First-principles data

We ran HSE06-D3(BJ)//r²SCAN+rVV10 on the ligand transfer F* + SiBr4 → Br* + SiFBr3, which hands Br to a top Hf atom (originally bonded to 5 F and 3 O) on fluorinated monoclinic HfO2(-111), with 18.3 F per nm² (1.31 nm² cell) (remark: not checked against measurements; the starting site has a lower form; the surface is metastable, as it has a lower form) and found that its reactant adsorption energy before reaction (negative means binding) is -0.70 eV, its reaction energy to the adsorbed products, referenced to the separated reactants, excluding desorption is -0.08 eV and its energy change of reaction at infinite separation of reactants and products, using the lowest-energy form of the surface found is -0.13 eV. We ran rev-vdW-DF2 on the band of the antisymmetric Si-H stretch of SiH3 bonded to Ge (2 modes per cell) at the reacting site after the step Si2H6(g) → SiH3* + SiH3* (at two bonded surface atoms (bare Ge and bare Ge)) on Si(110) slab with H atoms on the remaining surface sites (1.3 nm² supercell) (remark: not checked against measurements; the product may have lower forms) and found that its integrated IR absorption intensity per cell, polarised along the surface normal is 0.5 km/mol. When an O atom (bonded to 2 Ga and 1 Zn; to 2 Ga and 2 Zn without the defect; 2.67 Å from the defect) at interstitial H (charge -1; as a hydroxyl; nearest metals Zn at 2.5 Å, Zn at 2.6 Å, Ga at 2.7 Å, Zn at 2.7 Å and Ga at 2.7 Å) in a-GaZnO (Ga:Zn = 1:2) is calculated with DFT-r2SCAN (remark: such values missed their lab check; a learned potential made the glass; metals trap two of the electrons, and in HSE06 such forms are almost never as stable as charge +1; includes a lasting rearrangement of the glass), the ¹⁷O quadrupolar coupling constant C_Q is -4.55 MHz and the asymmetry parameter of the nuclear quadrupole interaction is 0.74. We ran HSE06 on r²SCAN geometries on an O atom (bonded to 2 In and 2 Ga; 3.23 Å from the defect) at interstitial H (charge -1; as H on metal; nearest metals Ga at 1.7 Å, In at 1.9 Å, Ga at 3.0 Å, In at 3.2 Å and In at 3.4 Å) in a-InGaO (In:Ga = 2:1) (remark: such values missed their lab check; a learned potential made the glass; the structure isn't a minimum in HSE06; usually not the lowest form at this charge) and found that its ¹⁷O quadrupolar coupling constant C_Q is -2.48 MHz. When a C dopant on a Si site paired with a C dopant on a Si site in β-Si3N4 (N↑ − N↓ equivalent to 1 μB at q = -1 and 0 μB at q = -2, higher-lying local minimum at q = -1) is calculated with DFT-HSE06 (remark: one charge is never the lowest (negative U); the carrier changes its orbital on the way; from an extrapolated curve; such barriers missed their lab check, and real ones can be far lower), the classical barrier for hole capture at charge state -2 (configuration-coordinate diagram) is 0.17 eV. We ran r²SCAN on r²SCAN+rVV10 geometries on an unsupported (001) nanosheet comprising 6 cationic layers of orthorhombic Pca21-Hf0.5Zr0.5O2 (polar axis c, Hf and Zr in alternate planes, with 1 × (O²⁻ added on the positive face and O²⁻ taken off on the negative face) per 26 Å² cell, faces named by its polarization as cut) (remark: not checked against measurements; the film left that phase as it relaxed, and what it became depends on the search; rough, as the bare film leaves this phase) and found that its energy change relative to the bare film per pair of surface charges added (negative = favorable) is 0.000 eV. When interstitial oxygen in amorphous indium gallium zinc oxide (In:Ga:Zn = 3:2:1) (at a site where it rests at charge 0 as a peroxide ion, with O bonded to Ga at 1.89 Å, Ga at 2.06 Å, and O bonded to Ga at 2.08 Å, In at 2.15 Å, In at 2.34 Å) is calculated with DD-PBE0 (remark: a learned potential made the glass; not checked against measurements, and a related check on crystals missed; one site in one model), the (0/2-) level's depth below the conduction band minimum is 1.27 eV and the (0/2-) level relative to the valence band maximum is 2.12 eV. We ran harmonic transition-state theory on rev-vdW-DF2 on the reaction cyclo[C(CH2)CHCHCHCH]* → cyclo[C(CH2)CCHCHCH]* + H* on Al-terminated D023-ZrAl3(110) (remark: this method missed its lab check on barriers) and found that its log10(k1/s⁻¹), forward step, T = 200 °C is 0.7, its log10(k1/s⁻¹), forward step, T = 300 °C is 2.7, its log10(k1/s⁻¹), forward step, T = 400 °C is 4.2, its log10 of the reverse reaction rate per site in s⁻¹ at unit coverages and 300 °C is 5.5 and its reactive sticking coefficient at 300 °C (log10) is 0.0. When one impact of a neutral 50 eV Ar atom on O/Mo(110) (2×1), θ = 0.5 ML, threefold-hollow adsorption (incident at 55° from the normal, on a line that passes 1.28 Å from O 1.1 Å above the top and 1.56 Å from Mo at the top, slab at 0 K) is calculated with r²SCAN molecular dynamics (remark: not checked against measurements; one trajectory, not a mean), the kinetic energy of the scattered Ar is 24.72 eV, the Ar energy retention on reflection is 49.4 %, the Ar reflection angle (from the surface normal) is 54 degrees and the angular deflection of the scattered argon from its initial direction is 72 degrees. When a Hf dopant on a La site paired with the H interstitial in hexagonal La2O3 (space group P-3m1, no. 164) (charge +2, C1 symmetry, local vibrational mode: the 2nd highest of 3 found about its light atoms, a bend or wag of H across its bond to O) is calculated with HSE06 at r²SCAN's lattice, the ν_harm is 1121 cm^-1. We ran RPBE at r²SCAN's lattice on Ag on Zn's site next to Si on Zn's site in wurtzite ZnO (space group P63mc) (charge +1, C1 symmetry, local vibrational mode: the 3rd highest of 5) (remark: its lab check passed, but had no case like this) and found that its ν_harm is 814 cm^-1. When a Zr atom (bonded to 6 O at 2.02 to 2.24 Å; 2.1 Å from the defect's centre; 0.8 Å into the amorphous ZrO2 from the interface) at an O vacancy (charge +2; 1.9 Å into the amorphous ZrO2 from the interface) in a stack of amorphous ZrO2 on amorphous Al2O3 is calculated with HSE06 ΔSCF (remark: atoms' shifts narrowly missed their lab check; one small model of the interface; includes a wider rearrangement of the stack; atoms move off their sites; the defect has rebonded away from its first site), the core-level shift (CLS) of Zr 3d from its mean binding energy inside the pristine (defect-free) amorphous ZrO2 is 0.70 eV. We ran ωB97X-D3(BJ) on the initial complex of Rh(CH3)2Cl with Al(CH3)3 on the gas-phase ligand-exchange pathway to Rh(CH3)3 + Al(CH3)2Cl (multiplicity = 1) and found that its d(Rh–Cl) for the bond broken by the reaction is 2.28 Å, its MBO of the Rh–Cl bond that breaks in the reaction is 0.76, its d(Al–C) for the bond broken by the reaction is 2.01 Å, its MBO of the Al–C bond that breaks in the reaction is 0.87, its Rh-C bond distance (bond that forms during the reaction) is 2.56 Å and its MBO of the Rh–C bond that forms in the reaction is 0.20. We ran DFT-PBEsol on polar orthorhombic (Pca21) Hf0.5Zr0.5O2 with Al on 6.25% of the cation sites and H on 3.12% of the anion sites (stress-free, one quasi-random Hf15Zr15Al2O62H2 cell, uniform polarization reversal through the tetragonal structure) (remark: not checked against measurements) and found that its polarization reversal barrier is 49.9 meV per formula unit, its energy of the switched state relative to the initial state, with the dopant sites unchanged is 32.2 meV per formula unit and its spontaneous polarization Ps (half the switched charge along c) is 46.8 μC/cm2. When S on P's site next to a vacancy of In in zinc-blende InP (space group F-43m) (charge 0, spin 1, about Cs symmetry, nucleus: In with 4 P at 2.55 to 2.57 Å, 2.55 Å from the atom with the most spin, mean of 2 alike) is calculated with DFT-HSE06 (remark: the ground state is unsure; the isotropic part lacks core polarization), the principal ¹¹⁵In hyperfine coupling constant of smallest magnitude is -46.9 MHz, the principal ¹¹⁵In hyperfine coupling constant of intermediate magnitude is -50.7 MHz and the ¹¹⁵In hyperfine A-tensor eigenvalue with the largest absolute value is -53.4 MHz. When a Sn dopant on an Al site in tetragonal NbAl3 (space group I4/mmm, no. 139) (lowest-energy inequivalent site, rich limits bounded by the elemental phases or spontaneous vacancy formation, competing compounds not considered) is calculated with optB86b-vdW on r²SCAN geometries (remark: not checked against measurements), the defect formation energy of dissolved Sn, Nb-rich chemical potentials, bulk Sn reference is 0.29 eV and the defect formation energy of dissolved Sn, Al-rich chemical potentials, bulk Sn reference is 0.85 eV. When a Si dopant on an As site paired with the Li interstitial in zinc-blende GaAs (global-minimum configuration found for each charge state) is calculated with DD-r²SCAN, the lowest eigenvalue of the elastic dipole tensor in charge state 0 (positive for lattice expansion) is 2.8 eV, the intermediate eigenvalue of the elastic dipole tensor in charge state 0 (positive for lattice expansion) is 2.8 eV and the largest principal value of the elastic dipole tensor in charge state 0 (positive for lattice expansion) is 3.4 eV. When Ir on Mo's site in 2H-MoTe2 (space group P63/mmc) is calculated with DD-RSH-CAM, the closest iridium–tellurium distance, charge state +1 is 2.60 Å, the Ir displacement from the ideal lattice site, charge state +1 is 0.34 Å, the closest iridium–tellurium distance, charge state 0 is 2.60 Å, the Ir displacement from the ideal lattice site, charge state 0 is 0.35 Å, the closest iridium–tellurium distance, charge state -1 is 2.63 Å and the Ir displacement from the ideal lattice site, charge state -1 is 0.30 Å. When the saddle point for the gas-phase RhCl3 + GeH4 → RhHCl2 + GeH3Cl ligand-exchange reaction (reaction step 1 of 2 on the singlet potential energy surface) is calculated with ωB97X-D3(BJ), the d(Rh–Cl) for the bond broken by the reaction is 2.22 Å, the MBO of the Rh–Cl bond that breaks in the reaction is 0.98, the d(Ge–H) for the bond broken by the reaction is 1.74 Å, the MBO of the Ge–H bond that breaks in the reaction is 0.34, the Rh-H bond distance (bond that forms during the reaction) is 1.59 Å and the MBO of the Rh–H bond that forms in the reaction is 0.61. When CoCl2/Si-terminated CoSi2(111) with an H precoverage of 10.8 nm⁻² (1.12 nm² surface supercell) is calculated with rev-vdW-DF2 (remark: this method missed its lab check on clean surfaces), the ΔE_ads (negative for stable adsorption) is -3.53 eV and the weakening of adsorption relative to the clean surface (positive if weaker) is 0.03 eV. We ran DFT-PBEsol on the band of the bend of OH bonded to In (mixed with the torsion of OH bonded to Si; Si-O stretch of OH bonded to In and Si; 2 modes per cell) at the reacting site before the step In-O-H* + HfCl4 → In-O-HfCl3* + HCl (earlier: InMe3 binds at O-H and loses Me as CH4, then H2O replaces the grafted group's Me with OH, releasing CH4 (twice)) on α-cristobalite SiO2(101) with 4.9 single silanols per nm² (1.6 nm² cell) (remark: such values missed their lab check in r2SCAN+rVV10) and found that its intensity-weighted centroid of the harmonic frequencies is 878 cm^-1. We ran RPBE on r²SCAN geometries on In diffusion via vacancies in hexagonal MoP (space group P-6m2, no. 187) (substituting for P, as a complex with a vacant P site) (remark: not checked against measurements) and found that its solute–vacancy binding energy (positive = attractive) is 0.07 eV. We ran r²SCAN on r²SCAN+rVV10 geometries on the reaction Si-O + H2 → Si-H + H-O of one molecule with one Si-O bond in a-Al2SiO5 (at one 1.57 Å bond chosen for a low-energy saddle point, where the Si under attack has 4 O neighbours and the leaving O has 1 Si and 1 Al, its other bond lying at 147° to this one) (remark: the same calculation in r2SCAN+rVV10 missed its lab check on reaction energies; a learned potential made the glass; the search is unsure in glasses with a metal; the attacked bond doesn't fully break) and found that its ΔrE relative to the infinitely separated molecule and glass, negative if exoergic is 1.00 eV. We ran HSE06 ΔSCF on an O atom (bonded to 3 Al at 1.75 to 1.89 Å; 1.9 Å from the defect's centre; 3.0 Å into the amorphous Al2O3 from the interface at the Ga face (0001) of Al0.25Ga0.75N) at an O vacancy (charge +2; 2.7 Å into the amorphous Al2O3 from the interface at the Ga face (0001) of Al0.25Ga0.75N) in a stack of Al0.25Ga0.75N(0001)–Al2O3 interface structure (remark: atoms' shifts narrowly missed their lab check; one small model of the interface; the glass has partly ordered) and found that its XPS binding-energy shift of O 1s from the same atom's defect-free value is 1.85 eV. When gaseous MoCl3(NCMe)⁻ (triplet, rearranged, anion of: (acetonitrile)trichloromolybdenum) is calculated with ωB97X-D3(BJ), the Hirshfeld charge on Mo is 0.50 e, the minimum Hirshfeld charge on a single Cl atom is -0.40 e, the max. Hirshfeld charge on one Cl atom is -0.33 e, the Hirshfeld spin on Mo is 1.62, the lowest Hirshfeld spin population (Nα − Nβ) on one Cl atom is 0.09 and the highest chlorine atomic spin population (Hirshfeld) is 0.12. We ran harmonic transition-state theory on r²SCAN+rVV10//rev-vdW-DF2 on the decomposition of SiBr2Cl* into SiBrCl* and Br* over Si/Ti-terminated TiSi2(131) in the C54 phase (lattice constants ordered a < b < c) (remark: the same calculation in rev-vdW-DF2 missed its lab check on barriers; the saddle is mainly another motion than the bond's breaking; further bonds break past the saddle) and found that its log10(k1/s⁻¹), forward step, T = 200 °C is 7.4, its log10(k1/s⁻¹), forward step, T = 300 °C is 8.3, its log10(k1/s⁻¹), forward step, T = 400 °C is 8.8 and its log10 of the reverse reaction rate per site in s⁻¹ at unit coverages and 300 °C is -3.6. We ran r²SCAN with a full core hole on an O atom (neighbours Zn at 1.86 Å (which has 3 O), Ga at 1.87 Å (4 O), Ga at 1.89 Å (4 O); 3.33 Å from the defect) at an O vacancy (charge +2; the missing O was bonded to 2 In and 1 Ga; nearest metals In at 2.3 Å, In at 2.3 Å, Ga at 3.2 Å, Ga at 3.3 Å and Ga at 3.3 Å) in a-In–Ga–Zn–O with cation ratio In:Ga:Zn = 1:1:2 (broadening width 1 eV, energies corrected to reproduce the experimental peak in ZnO) (remark: such values missed their lab check; a learned potential made the glass; includes a lasting rearrangement of the glass) and found that its E_onset (O K-edge, σ = 0.25 Mb) is 532.39 eV, its O K-edge XAS centroid (528–548 eV) is 538.80 eV, its energy of the 1st of 4 peaks in the oxygen K-edge X-ray absorption spectrum is 534.6 eV, its E_peak (O K-edge XAS, 2nd of 4 peaks) is 537.9 eV, its energy position of peak 3 of 4 in the O K-edge absorption spectrum is 542.7 eV and its position of the 4th of 4 absorption peaks at the O K edge is 545.8 eV. We ran B3LYP-D4/C-PCM with no outer waters on the dication [Rh(C3H4N2)(OH)(H2O)4]²⁺ in water (octahedral, singlet, ligand bound by 1 ring N, protonated at ring N; ligand, in any protonation state: imidazole) and found that its oxygen–hydrogen bond length for the most positive hydrogen is 0.975 Å, its vibrational ZPE is 500.4 kJ/mol and its ligancy of Rh is 6. We ran rev-vdW-DF2 on Al(CH3CH(CH2)CH3)2(Me-amd)(ads) on NiAl(110) (Al/Ni termination) (Me-amd: N,N'-dimethylacetamidinate) (remark: this method missed its lab check on binding energies) and found that its Gibbs free energy change on adsorption (harmonic) at 200 °C and 10 Pa is 0.15 eV. When CoCl* on Co/Si-terminated CoSi(100) with Si* preadsorbed at 13.7 nm⁻² (1.17 nm² surface supercell) is calculated with rev-vdW-DF2 (remark: the surface itself rearranges; the layer rearranges into a higher form than its reference, and a lower one may exist), the shortest interfacial Co–Si bond, adsorbate Co to surface Si is 2.21 Å, the shortest Co_ads–Co_surf distance is 2.75 Å, the shortest interfacial Cl–Si bond, adsorbate Cl to surface Si is 2.22 Å and the cobalt–chlorine bond length in the adsorbate is 2.49 Å. When a Ga atom (bonded to 5 O; 3.66 Å from the defect) at interstitial H (charge +1; as a hydroxyl; nearest metals Ga at 2.4 Å, In at 2.6 Å, In at 2.7 Å, In at 3.0 Å and Ga at 3.1 Å) in a-InGaO (In:Ga = 1:2) is calculated with HSE06 on r²SCAN geometries (remark: such values missed their lab check; a learned potential made the glass), the NQCC C_Q for Ga-71 is 23.5 MHz. When a Ga atom (bonded to 4 O; 3.89 Å from the defect) at an O vacancy (charge +2; the missing O was bonded to 2 In and 2 Ga; nearest metals Ga at 1.7 Å, Ga at 2.2 Å, In at 2.5 Å, In at 2.9 Å and Ga at 3.1 Å) in a-InGaO (In:Ga = 1:5) is calculated with DFT-r2SCAN (remark: not checked against measurements; a learned potential made the glass; includes a lasting rearrangement of the glass; without the cell's charged background, about 0.2 eV higher per unit of positive charge; with the core hole its sign may differ), the Ga 1s BE shift (initial state only) vs. mean Ga BE of the defect-free film is 0.31 eV and the change in the atom's initial-state Ga 1s binding energy on introducing the defect is -0.04 eV.